Computed values

formula	symmetry	case	method	ionization potential [eV]
strontium bismuth tantalate	Aea2	(010) surface plane, top layer a half-occupied layer of O, then Bi, from the bulk band edges	HSE06 hybrid DFT	6.68
CrAuS2	R-3m	(10-11) surface plane, top layer a half-occupied layer of Cr, then S, from the bulk band edges	r2SCAN meta-GGA	4.57